DFT results

Formula, Symmetry, System, Method, Remark, Result
"cluster of 6 Ir atoms on pristine, unpassivated wurtzite ZnO(10-10)", -, "lowest form found, unreacted with the surface", r2SCAN+rVV10, "this method missed its lab check; a larger cell may hold a lower, longer shape; rests on an intact structure that is metastable against reacting with the surface; the flat form isn't level", "energy per atom to break the cluster up completely into isolated adatoms on the surface 2.36 eV; dissociation energy for loss of one atom as an isolated adatom 2.94 eV; formation energy per atom with respect to bulk metal 2.46 eV; cohesive energy per atom of the adsorbed cluster, including its bonding to the surface, vs. free atoms (positive = bound) 5.12 eV; energy to split into supported clusters of 4 and 2 atoms 3.28 eV; energy to split into supported clusters of 3 and 3 atoms 3.09 eV"
gaseous BiMe2Cl, -, -, PBE0-D3(BJ), -, "coordination bond length Bi-C, central atom to ligand 2.239 Å; coordination bond length Bi-Cl, central atom to ligand 2.463 Å; central Bi atomic charge from intrinsic atomic orbitals 0.89 e; QTAIM charge on the central Bi 1.15 e"
CaPtP, "Pmc21, #26", "r2SCAN structure, axes a < c < b", r2SCAN + spin-orbit coupling, "its Fermi surface is small, so slight doping could change this greatly; it has a gap, or nearly one, in some functional, so may be no metal", Sharvin conductance per unit area through the (111) plane 0.0308 ×10¹⁵ S/m²
"ABC-type thermal ALD of TiAl (A = TiBr4, B = AlI3, C = H2) on the Al-terminated γ-TiAl(110) surface", -, "doses: 10 Pa for 2 s then 100 Pa for 10 s then 100 Pa for 10 s, with 5 s purges", a mean-field microkinetic model on optB88-vdW//rev-vdW-DF2 (worse than guessing on published processes), "this model missed its lab check; saturation is unsure, as dense layers rebuild the surface; no growth of TiAl; that may be false, as this functional puts deposition too far uphill; the outcome rests on a by-product's vapour pressure, which is very unsure", net number of Al atoms deposited per unit area per cycle at 200 °C -0.0098 atoms/nm²; net number of Ti atoms deposited per unit area per cycle at 200 °C -0.0098 atoms/nm²
β-Si3N4(0001) surface with 6.0 NH2 and 6.0 NH groups per nm², -, "etch step (*N)SiF3 + PF5(g) → *N(PF4) + SiF4(g) (PF5 breaking the last Si-N back bond; once the site has reacted with 2 HF; the site also has a dative bond), 1.50 nm² cell", r2SCAN+rVV10, other bonds change too; the reference surface relaxed to a lower form, N-P distance of the newly formed bond in the product 1.63 Å
"Cl/Al3Zr(111) (L1_2, 1 adatom/cell)", -, 116 Å² surface cell, LAK + Boltzmann transport, the same calculation in r2SCAN missed its lab check on pure metals; a wider cell would probably scatter more, "1 − p, with p the Fuchs specularity parameter (0 for specular reflection) 0.574; Δρ·d per surface, thick-film limit 10.10 μΩ cm nm; σd (diffuse scattering, per defect) 9.9 Å²; defect-induced increase in the resistivity-thickness product, scaled to a defect density of 1 nm⁻² 1.74 μΩ cm nm"
zinc blende AlN with Ca on 4.17% of the cation sites and O on 4.17% of the anion sites, -, "stress-free, one quasi-random Al46Ca2N46O2 cell", r²SCAN, not checked against measurements, a-axis lattice constant 4.400 Å
amorphous In-Ga-Zn oxide (In:Ga:Zn = 1:3:6), -, "O atom (bonded to 3 Zn at 1.83 to 1.96 Å), defect-free, quenched sample 1", r2SCAN with semicore states, such values missed their lab check; a learned potential made the glass, nuclear quadrupole coupling constant C_Q of ¹⁷O 4.36 MHz
"Al0.75Sc0.25N, layered hexagonal, buckling suppressed by constraint, La dopant on 16.7% of cation sites", -, "clamped to the wurtzite phase's (0001) plane at +2% biaxial strain, one quasi-random Al28Sc12La8N48 cell", GGA-PBEsol, not checked against measurements, film energy relative to the wurtzite-type film 183.4 meV per formula unit
the gas-phase dissociative ionization e⁻ + Al(PH3) → Al + PH3⁺ + 2 e⁻, -, -, B2GP-PLYP-D3(BJ)//ωB97X-D3(BJ), not checked against measurements, minimum energy thermochemically required for the reaction at 0 K 9.99 eV
orthorhombic Pca2_1 ZrO2:Al (6.25% of cation sites) with compensating vacancies on 1.56% and additional uncompensated vacancies on 3.12% of the O sites, -, "stress-free, one quasi-random Zr30Al2O61 cell, single domain, axis 1 the long one and 3 along the polarization as counted from fluorite", r2SCAN+rVV10, not checked against measurements, elastic stiffness constant C11 340 GPa; elastic stiffness constant C22 370 GPa; elastic stiffness constant C33 365 GPa; elastic stiffness constant C23 129 GPa; elastic stiffness constant C13 111 GPa; elastic stiffness constant C12 140 GPa
"bare NiSi(010), in the setting Pnma, whose b is the shortest axis", -, "O atom (bonded to W, and to Si of the surface) of intact adsorbed WOCl4, coverage 0.89 per nm²", r2SCAN ΔSCF on r2SCAN+rVV10 geometries, "not checked against measurements; the thin slab distorts; the surface is metastable, as it has a lower form; at best metastable, as a reacted form is lower", "O 1s XPS chemical shift referenced to O bonded to W in the free WOCl4 molecule after addition of the adsorbate-free surface's work function -3.12 eV; initial-state contribution to the oxygen 1s chemical shift from oxygen bonded to tungsten in WOCl4 vapour, corrected by adding the adsorbate-free substrate's work function -0.91 eV; final-state component ΔE_final of the O 1s shift from O bonded to W in WOCl4 gas, after addition of the work function of the surface without adsorbate -2.21 eV"
non-crystalline In2O3, -, "In atom (bonded to 6 O at 2.06 to 2.31 Å), defect-free, quenched sample 3", LAK on r2SCAN geometries, "such values missed their lab check, which had only other elements; a learned potential made the glass", ¹¹⁵In NQCC (C_Q) 274 MHz
gaseous ZrCp(NMe2)2, -, name: (cyclopentadienyl)bis(dimethylamido)zirconium, ωB97M-V//ωB97X-D3(BJ), a ground state's spin is unsure; more diffuse functions might bind the anion more; the ion is at best metastable, weight of Zr-centered 4d orbitals in the relaxed anion's excess-electron orbital 61 %; weight of Zr-centered 5s orbitals in the relaxed anion's excess-electron orbital 20 %; weight of C-centered 2p orbitals in the relaxed anion's excess-electron orbital 12 %; share of the attached electron's orbital in the relaxed anion not accounted for by the isolated atoms' occupied shells 5 %; √⟨r²⟩ of the excess-electron orbital at the anion's equilibrium structure 2.3 Å
hydrogenated amorphous silicon carbide (SiC:H) with 42% H (modelled as Si40C44H60), -, "reaction Si-CH3 + HF → Si-F + CH4 of one molecule with one Si-CH3 bond, at one 1.88 Å bond picked as typical, with the attacked Si bonded to 1 H and 3 C, and the leaving C to 3 H and 1 Si at angles of 109°, 111° and 115° to the bond, before the molecule comes", r2SCAN+rVV10, the glass is a bond-switching model, Bader charge on Si at the site of attack 2.74 e; AIM charge on the departing carbon atom -0.74 e
low-density amorphous InGaZnO4 (5.24 g/cm³), -, "O atom (bonded to 1 In, 1 Ga and 1 Zn; 3.89 Å from the defect) at interstitial H (charge -1; as a hydroxyl; nearest metals In at 2.4 Å, In at 2.5 Å, Zn at 2.6 Å, Zn at 2.8 Å and Ga at 3.1 Å)", r²SCAN, "not checked against measurements; a learned potential made the glass; metals trap two of the electrons, and in HSE06 such forms are almost never as stable as charge +1; includes a lasting rearrangement of the glass; without the cell's charged background, about 0.2 eV higher per unit of positive charge; with the core hole its sign may differ", "ΔEB(O 1s, initial state) with respect to the pristine-film O average -0.19 eV; initial-state ΔBE(O 1s) vs. the same atom without the defect -0.36 eV"